{"formula": "Sc6Rh30Ge19", "sg": "Pm", "xc": "r2SCAN meta-GGA", "ρ [g cm⁻³]": 9.25, "energy above the lowest-energy combination of other phases [meV atom⁻¹]": 68, "cohesive energy per atom [eV atom⁻¹]": 5.42, "N(EF) [per eV per atom]": 0.41}
{"formula": "hexagonal ScRu3Si2", "sg": "P6/mmm, #191", "xc": "r2SCAN meta-GGA", "cell volume per atom [Å^3/atom]": 15.4}
{"formula": "orthorhombic Y2NiTe6", "sg": "Amm2, #38", "xc": "DFT (PBEsol)", "magnetic moment [Bohr magnetons per atom]": 0.00}
{"formula": "Cs2U2O7", "sg": "C2/m", "xc": "r2SCAN meta-GGA", "ρ [g cm⁻³]": 6.48, "cohesive energy per atom [eV atom⁻¹]": 5.96}